First-principles data

| Formula | Symmetry | System | Functional | Remark | Net magnetic moment [μB per atom] | measured |
|---|---|---|---|---|---|---|
| CoPt2Cu | P4/mmm | (110) surface, 7.6 Å film | DFT-HSE06 | doubtful: the cells may be in different spin or electronic states, so their differences needn't come from the stated change | 0.76 | - |
| Ba1 Ir2 O9 Sr3 | P-3m1, no. 164 | - | DFT-PBEsol | - | 0.26 | - |
| Au1 C1 Mn2 | R-3m, no. 166 | - | HSE03 | - | 1.46 | - |
| CoNiCu3 | R3m | - | HISS | - | 0.57 | - |
| Ba1 Ca1 Co5 Ge4 | Cm, no. 8 | - | DFT-PBEsol | - | 0.08 | - |
| Ca1 Co1 Sb2 | P4/nmm, no. 129 | - | DFT-r2SCAN | - | 0.25 | - |
| Fe1 Ga3 Pt2 U3 | P-6, no. 174 | - | PBEsol+SOC | doubtful | 0.41 | - |
| Fe2Ir5Ni2 | - | (001) film, about 11 Å thick (on the ordered crystal's own axes), with Cu for the outermost Fe | DFT-r2SCAN | - | 0.42 | - |
| Se1 Si1 U1 | I4/mmm, no. 139 | - | rev-vdW-DF2+SOC | - | 0.37 | - |
| Sr2CuP2O8 | C2/m | (001) surface, 6.3 Å film | DFT-PBEsol | not the ground state | 0.08 | - |
| (110) Al2 Co3 Mg1 surface | P4/mmm, no. 123 | thickness t = 8.1 Å | DFT-PBEsol | - | 0.26 | - |
| (10-10) Al1 Co3 Sc2 surface | P6_3/mmc, no. 194 | thickness t = 4.3 Å | DFT-HSE06 | - | 0.58 | - |
| (110) Co1 Fe2 Pd3 surface | P4/mmm, no. 123 | thickness t = 3.7 Å | DFT-HSE06 | doubtful: the cells may be in different spin or electronic states, so their differences needn't come from the stated change | 1.63 | - |
| MnNi2 | I41/amd | (001) surface, 21.5 Å film | HSEsol | - | 1.74 | - |
| Co1 Pt1 | I4_1/amd, no. 141 | - | DFT-r2SCAN | - | 1.19 | Co1 Pt1 (L1_0, P4/mmm): saturation moment per atom = 0.95 μB (sample only partially ordered, neutron diffraction) |
| (10-10) Ba1 Co1 O8 V2 surface | P-3, no. 147 | thickness t = 8.9 Å | DFT (LDA) | - | 0.23 | - |